At the DFT-PBE level, Zr9Fe6CoIn14 in #225 shows a volume of 20 Å³ per atom.

According to MACE-MPA-0 (machine-learned potential), ScInGa2O6 in R3 (+2.25% biaxial strain in the (0001) plane) has a volume of 12 Å³ per atom.

According to GW (G0W0 from PBE), RbTaO3 in #160 has a computed smallest direct gap of 4.461 eV.

According to DFT-PBEsol, PbAl2O4 in Ama2 has a formation energy of -2.5 eV per atom.

At the PBE+U level, CaCuCrF6 in #163 shows a computed gap between filled and empty bands at the mesh's k-points, which can be wider than the band gap (0 if under 0.1 eV) of 0.45 eV.

According to PBE+U, GdFe2Ga2Al8 in Cmcm has a volume of 16 Å³ per atom.

According to DFT-r2SCAN, ordered Zr0.5Ti0.5Si2 in #22 has a density of states within about 0.2 eV of the Fermi level of 0.330 states/eV per atom.

According to PET-OMAD-S+D3(BJ) (machine-learned potential), BaCl2 in #164 has a bulk modulus of 18 GPa. Experiment gives BaCl2 (Pnma) a bulk modulus of 47.2 GPa.

According to MACE-MPA-0+D3(BJ) (machine-learned potential), Li2Mg2CO in #160 has a bulk modulus of 92 GPa.

According to DFT-PBE, InSc2AlN4 in #10 has a mean electron effective mass of 0.52 electron masses.

According to SCAN, Li6SbBi in #166 (under biaxial strain of -0.5% in the (0001) plane) has a mean electron effective mass of 0.34 electron masses.

At the DFT-PBE level, HfMoN in #31 (remark: doubtful: it includes the strain energy of another functional's geometry) shows a formation energy of -0.8 eV per atom.

At the PET-OMAD-S+D3(BJ) (machine-learned potential) level, K2Li2AsBr in #160 (at 0.5 GPa) shows a volume of 29 Å³ per atom.

According to PBE+D3(BJ), Ge2CO2 in #119 (under biaxial strain of -0.5% in the (001) plane) (remark: without LO-TO splitting) has a highest zone-center phonon frequency of 782 cm⁻¹.

According to rev-vdW-DF2, PbGe in P63mc has a volume of 33 Å³ per atom.

According to PBE0@PBE, BaPbHf2O6 in #25 has a computed smallest direct gap of 5.700 eV.

According to DFT-PBE, YNbO4 in #14 (uniaxial [001] strain of -2.4%) (remark: doubtful: the differences between the cells may be largely numerical noise or rounding) has a mean electron effective mass of 0.69 electron masses.

According to PW91, hcp Cu (under biaxial strain of +0.75% in the (10-10) plane) has a density of states within about 0.2 eV of the Fermi level of 0.321 states/eV per atom and a mean Fermi velocity of 9.815 10⁵ m/s.

At the HSE06@PBE level, AlInGa6As8 in #121 (uniaxial [100] strain of -1%) shows a computed band gap of 1.5 eV.

According to PW91, cubic perovskite BaTiO3 (+1.8% [110]/[001] shear strain) has a mean electron effective mass of 0.59 electron masses. When unstrained BaTiO3 (P4mm) is measured, the electron mass is 6.5 m_e.

According to DFT (LDA), rock-salt VC in Fm-3m (+0.8% biaxial strain in the (001) plane) has a density of states within about 0.2 eV of the Fermi level of 0.563 states/eV per atom and a mean Fermi velocity of 4.660 10⁵ m/s.

At the r²SCAN+D3(BJ) level, SnMoS4 in P-6m2 (remark: doubtful: the gap is so narrow that the bands may be inverted) shows a mean electron effective mass of 0.55 electron masses.

According to DFT-r2SCAN, ordered Ge0.125Si0.875 in #156 has a computed band gap of 0.7 eV.

At the PET-MAD-S 1.6 (machine-learned potential) level, a 2D slab of Zr2P2ClBr shows a formation energy of -1.3 eV per atom.

At the DFT-r2SCAN level, Li2TaVO6 in #148 shows a formation energy of -2.7 eV per atom.

At the SCAN level, Ge3Si8C in #8 shows a density of states within about 0.4 eV of the Fermi level of 0.054 states/eV per atom.

According to DFT-PBE, AsNbSe4 in #65 (with the lattice vectors of SbNbSe4) has a density of states at the Fermi level of 0.289 states/eV per atom.

At the DFT-PBE level, Tl2CdSe2O6 in R-3m shows a hole mass (harmonic mean over directions) of 1.594 m_e.

According to SCAN, a sheet of Pt3TeSSe4 (remark: doubtful) has an electron affinity of 4.6 eV.

According to GFN1-xTB (tight binding), ScGa3O6 in #8 (under biaxial strain of +1% in the (001) plane) has an energy relative to the unstrained cell of 1.537 meV/atom and a mean in-plane stress, positive in tension of 2.368 GPa.

According to DFT-HSE06, BaSrHfZrO6 in #216 has a computed band gap of 5.0 eV.

At the DFT-r2SCAN level, HgV2P2O10 in #43 shows a largest spin moment on one atom of 1.070 μB.